Calculated properties

orthorhombic ErNiSn (Pnma) | r²SCAN | absorption cross section per particle volume (C<sub>abs</sub>/V) for a small sphere immersed in water, 400 to 700 nm 16 μm²/μm³ | absorption cross section per particle volume (C<sub>abs</sub>/V) for a small sphere immersed in water, 700 to 1350 nm 6.8 μm²/μm³
orthorhombic BaPd<sub>5</sub>Ge<sub>2</sub> (Immm) | r²SCAN | absorption cross section per particle volume (C<sub>abs</sub>/V) for a small sphere immersed in water, 400 to 700 nm 20 μm²/μm³ | absorption cross section per particle volume (C<sub>abs</sub>/V) for a small sphere immersed in water, 700 to 1350 nm 6.2 μm²/μm³
tetragonal ZrMo<sub>3</sub> (P4/mmm) | r²SCAN | absorption cross section per particle volume (C<sub>abs</sub>/V) for a small sphere immersed in water, 400 to 700 nm 11 μm²/μm³ | absorption cross section per particle volume (C<sub>abs</sub>/V) for a small sphere immersed in water, 700 to 1350 nm 3.8 μm²/μm³
tetragonal BaAu<sub>4</sub>Al<sub>4</sub> (I4/m) | r²SCAN | absorption cross section per particle volume (C<sub>abs</sub>/V) for a small sphere immersed in water, 400 to 700 nm 13 μm²/μm³ | absorption cross section per particle volume (C<sub>abs</sub>/V) for a small sphere immersed in water, 700 to 1350 nm 3.9 μm²/μm³
rhombohedral CaIn<sub>2</sub>Sb<sub>2</sub> (R-3m) | r2SCAN+rVV10 | absorption cross section per particle volume (C<sub>abs</sub>/V) for a small sphere immersed in water, 400 to 700 nm 6.8 μm²/μm³ | absorption cross section per particle volume (C<sub>abs</sub>/V) for a small sphere immersed in water, 700 to 1350 nm 1.1 μm²/μm³
monoclinic Y<sub>2</sub>ScHfN<sub>4</sub> (P2/m) | r²SCAN | absorption cross section per particle volume (C<sub>abs</sub>/V) for a small sphere immersed in water, 400 to 700 nm 4.2 μm²/μm³ | absorption cross section per particle volume (C<sub>abs</sub>/V) for a small sphere immersed in water, 700 to 1350 nm 36 μm²/μm³
tetragonal NbW<sub>2</sub> (I4/mmm) | r²SCAN | absorption cross section per particle volume (C<sub>abs</sub>/V) for a small sphere immersed in water, 400 to 700 nm 11 μm²/μm³ | absorption cross section per particle volume (C<sub>abs</sub>/V) for a small sphere immersed in water, 700 to 1350 nm 4.1 μm²/μm³
tetragonal SrAl<sub>3</sub>Si (I4mm) | r²SCAN | absorption cross section per particle volume (C<sub>abs</sub>/V) for a small sphere immersed in water, 400 to 700 nm 11 μm²/μm³ | absorption cross section per particle volume (C<sub>abs</sub>/V) for a small sphere immersed in water, 700 to 1350 nm 4.8 μm²/μm³
orthorhombic Y<sub>2</sub>Pt<sub>3</sub>Si<sub>2</sub> (Pbam) | r²SCAN | absorption cross section per particle volume (C<sub>abs</sub>/V) for a small sphere immersed in water, 400 to 700 nm 12 μm²/μm³ | absorption cross section per particle volume (C<sub>abs</sub>/V) for a small sphere immersed in water, 700 to 1350 nm 3.5 μm²/μm³
monoclinic Ca<sub>2</sub>Ir<sub>2</sub>Ge (C2/c) | r²SCAN | absorption cross section per particle volume (C<sub>abs</sub>/V) for a small sphere immersed in water, 400 to 700 nm 13 μm²/μm³ | absorption cross section per particle volume (C<sub>abs</sub>/V) for a small sphere immersed in water, 700 to 1350 nm 6.2 μm²/μm³
orthorhombic SrAu<sub>3</sub>Al<sub>3</sub> (Pmmn) | r²SCAN | absorption cross section per particle volume (C<sub>abs</sub>/V) for a small sphere immersed in water, 400 to 700 nm 22 μm²/μm³ | absorption cross section per particle volume (C<sub>abs</sub>/V) for a small sphere immersed in water, 700 to 1350 nm 3.5 μm²/μm³
rhombohedral Mg<sub>4</sub>IrPt<sub>2</sub> (R-3m) | r²SCAN | absorption cross section per particle volume (C<sub>abs</sub>/V) for a small sphere immersed in water, 400 to 700 nm 22 μm²/μm³ | absorption cross section per particle volume (C<sub>abs</sub>/V) for a small sphere immersed in water, 700 to 1350 nm 4.3 μm²/μm³
tetragonal ScRu<sub>2</sub>Si (P4/mmm) | r²SCAN | absorption cross section per particle volume (C<sub>abs</sub>/V) for a small sphere immersed in water, 400 to 700 nm 10 μm²/μm³ | absorption cross section per particle volume (C<sub>abs</sub>/V) for a small sphere immersed in water, 700 to 1350 nm 9.5 μm²/μm³
tetragonal CrCo<sub>2</sub>GaC (P4/mmm) | r²SCAN | absorption cross section per particle volume (C<sub>abs</sub>/V) for a small sphere immersed in water, 400 to 700 nm 14 μm²/μm³ | absorption cross section per particle volume (C<sub>abs</sub>/V) for a small sphere immersed in water, 700 to 1350 nm 4.5 μm²/μm³
orthorhombic MgRhCuIn (Pmmm) | r²SCAN | absorption cross section per particle volume (C<sub>abs</sub>/V) for a small sphere immersed in water, 400 to 700 nm 21 μm²/μm³ | absorption cross section per particle volume (C<sub>abs</sub>/V) for a small sphere immersed in water, 700 to 1350 nm 7.0 μm²/μm³
orthorhombic Y<sub>2</sub>Pt<sub>5</sub>Zn<sub>5</sub> (Pmmm) | r²SCAN | absorption cross section per particle volume (C<sub>abs</sub>/V) for a small sphere immersed in water, 400 to 700 nm 25 μm²/μm³ | absorption cross section per particle volume (C<sub>abs</sub>/V) for a small sphere immersed in water, 700 to 1350 nm 4.6 μm²/μm³